Simulation summary

We ran PBEsol on a (1 1 0) slab of Zr2TiNi (P4mm) (6.5 Å thick) and found that its surface energy σ is 1.83 J m-2.
When the (101) surface of Hf4FeGa (P4/mcc) (8.3 Å film) is calculated with HSE06 (remark: doubtful: it includes the strain energy of another functional's geometry), the surface energy σ is 2.02 J m-2.
When a (1 0 0) slab of potassium monophosphide (P2_12_12_1) (6.0 Å thick) is calculated with PET-OMAD-S (machine-learned potential), the surface energy σ is 0.37 J m-2.
We ran PBEsol on a (0 1 0) slab of double perovskite Ca2CoTeO6 (8.4 Å thick) and found that its surface energy σ is 0.89 J m-2.
We ran HISS on a (1 0 0) slab of LaCoBC (P4/nmm) (9.3 Å thick) (remark: doubtful: it includes the strain energy of another functional's geometry) and found that its surface energy σ is 0.84 J m-2.
When a (1 1 0) slab of W5As4 (I4/m) (20.3 Å thick) is calculated with HISS (remark: doubtful: it includes the strain energy of another functional's geometry), the surface energy σ is 1.22 J m-2.
When a (11-20) slab of HfPdNiAl (P-6m2) (8.3 Å thick) is calculated with r2SCAN, the surface energy σ is 2.04 J m-2.
We ran SG4 on a (11-20) slab of Ti4InSnC2 (P-6m2) (7.8 Å thick) (remark: doubtful: it includes the strain energy of another functional's geometry) and found that its surface energy σ is 2.39 J m-2.